Computed values

Crystal	Symmetry	Case	Method	Remark	Result
rhombohedral Bi₃SbTe₆	R3̄m, No. 166	Bi/Sb site exchange, charge: 0	r2SCAN+rVV10	-	energy required to interchange two atoms on nearby lattice sites -0.01 eV
orthorhombic TiNaCsO₃	Cmcm, No. 63	F on the O site, lattice site 8e (0.29, 0, 0), growth environment where the defect forms most readily	r2SCAN with HSE06 band edges	-	formation energy (charge +1, Fermi level at VBM) -3.12 eV; formation energy (charge 0, Fermi level at VBM) 1.12 eV; formation energy (charge -1, Fermi level at VBM) 7.09 eV
Gd6FeBi2	P-62m	(11-20) surface, ending in Gd over 2 Gd and, on the other side, ending in 2 Gd over FeBi2	r2SCAN+rVV10	-	surface energy γ̄ (mean of top and bottom surfaces) 1.04 J m⁻²; mean direction-averaged surface stress (tensile positive) 0.9 N/m
trigonal Mo₂ScCsO₈	P3̄m1, No. 164	O vacancy, Wyckoff position 6i (0.17, 0.83, 0.35), at the chemical potential limit that most favours the defect	r2SCAN with HSE06 band edges	further charges may be stable	formation energy (charge +2, Fermi level at VBM) -4.58 eV; formation energy (charge +1, Fermi level at VBM) -1.68 eV; formation energy (charge 0, Fermi level at VBM) 2.68 eV
triclinic CsSbH₂Cl₈	P1̄, No. 2	Mo on the Sb site, atomic chemical potentials pinned by the products of host decomposition	r2SCAN+rVV10 with HSE06 band edges	-	formation energy (charge +1, Fermi level at VBM) -1.31 eV; formation energy (charge 0, Fermi level at VBM) -0.02 eV; formation energy (charge -1, Fermi level at VBM) 2.88 eV; formation energy (charge -2, Fermi level at VBM) 6.86 eV; formation energy (charge -3, Fermi level at VBM) 10.37 eV
orthorhombic Bi₂Sr₂O₇	Imma, No. 74	Bi vacancy, Wyck. 4d, x/a = 0.25, y/b = 0.25, z/c = 0.75	HSE06	-	(+3/+2) thermodynamic transition level above the valence band edge 1.61 eV; (+3/+2) thermodynamic transition level below the conduction band edge 0.06 eV
CdGeN2	I-42d	interstitial H	DD-RSH-CAM	-	(+1/0) thermodynamic transition level above the valence band edge 2.23 eV; (+1/0) thermodynamic transition level below the conduction band edge 0.02 eV
monoclinic PtNi₃Si₄	Pm, No. 6	(100) facet, terminated by Si over NiPt, Si and Si	r²SCAN	-	WF 5.0 eV
orthorhombic CuYCaS₃	Cmcm, No. 63	(010) facet, terminated by Ca over 2 S	r²SCAN	-	Ca surface-atom displacement along the outward normal, referenced to the slab center -0.61 Å
tetragonal AgMg₂Sc₂	I4/mmm, No. 139	(101) facet, terminated by a half layer of Ag over Mg	r²SCAN	-	directionally averaged tensile surface stress 1.2 N/m
rhombohedral Bi₂TeS₂	R3m, No. 160	Eu on the Bi site, 3a site at (0, 0, 0.21)	r2SCAN+rVV10 with HSE06 band edges	-	(0/-1) thermodynamic transition level above the valence band edge 0.65 eV; (0/-1) thermodynamic transition level below the conduction band edge 0.51 eV
monoclinic MnNiLa₂O₆	-	(101̄) facet, terminated by O over O and O	r2SCAN+U	-	offset of the empty surface band minimum below the bulk CBM 0.48 eV; directionally averaged tensile surface stress 1.1 N/m